BaAuO2(110) surface [C2/m, no. 12] by r²SCAN → E_vac − E_VBM 2.72 eV
ZnPdP2O7(010) surface [Imma, no. 74] by r²SCAN → E_vac − E_VBM 5.75 eV
In3AsO7(12-1) surface [P21/m, no. 11] by r²SCAN → E_vac − E_VBM 7.03 eV
CoPt3O6 [Cmmm], (021) surface by r²SCAN+U+rVV10 → E_vac − E_VBM 6.03 eV
CuInSiS4(100) surface [I-4, no. 82] by r²SCAN → E_vac − E_VBM 6.08 eV
Nd4PdO7(100) surface [P-1, no. 2] by r²SCAN (remark: 4f levels left out) → E_vac − E_VBM 4.87 eV
SrZnO2(101) surface [Pnma, no. 62] by r²SCAN → E_vac − E_VBM 4.26 eV
InAsS [Pnma], (001) surface by r²SCAN+rVV10 → E_vac − E_VBM 5.51 eV
YInTe3(010) surface [Cmc21, no. 36] by r²SCAN+rVV10 → E_vac − E_VBM 5.72 eV
GeSeS(100) surface [P21/c, no. 14] by r²SCAN+rVV10 → E_vac − E_VBM 6.27 eV
Ga2GeSe(110) surface [I-42d, no. 122] by r²SCAN → E_vac − E_VBM 5.07 eV
Bi4ZnO9(010) surface [P2/c, no. 13] by r²SCAN → E_vac − E_VBM 7.48 eV